Rh2MgY3 in Ibam was studied in DFT (r2SCAN), where its average volume per atom equals 25 Å³/atom.
Within DFT (r2SCAN), Nd3Ba3NaSi6O20 in Ama2 is found to have an average volume per atom of 15 Å³/atom.
Within DFT (r2SCAN), AcAlV2O8 in P-3m1 is found to have an average volume per atom of 14 Å³/atom.
Within r2SCAN+rVV10, C10H8Cl2N8Zn in Cc is found to have an average volume per atom of 11 Å³/atom.
Within DFT (r2SCAN), Ga3Pd2Y in Cmcm is found to have an average volume per atom of 18 Å³/atom.
RhCa2O4 in Pbam was studied in DFT (r2SCAN), where its average volume per atom equals 12 Å³/atom.
Within DFT (r2SCAN), K3Cd2ZnF9 in P-3m1 is found to have an average volume per atom of 16 Å³/atom.
PdLa2LiO6 in P21/c was studied in DFT (r2SCAN), where its average volume per atom equals 12 Å³/atom.
Within DFT (r2SCAN), Ga2MgCa8 in Immm is found to have an average volume per atom of 32 Å³/atom.
W3TiTl2O12 in R-3m was studied in DFT (r2SCAN), where its average volume per atom equals 15 Å³/atom.
In2NbZr in P4/mmm was studied in DFT (r2SCAN), where its average volume per atom equals 21 Å³/atom.
PbPdEr in P-62m was studied in DFT (r2SCAN), where its average volume per atom equals 22 Å³/atom.
Within DFT (r2SCAN), Cs2Cu3SnF12 in R-3m is found to have an average volume per atom of 17 Å³/atom.
Al2Bi2Ag2S3Cl8 in P-62c was studied in r2SCAN+rVV10, where its average volume per atom equals 27 Å³/atom.
Within DFT (r2SCAN), Rh3Y in P63/mmc is found to have an average volume per atom of 17 Å³/atom.
ZrH2Cl3 in P63/mmc was studied in r2SCAN+rVV10, where its average volume per atom equals 22 Å³/atom.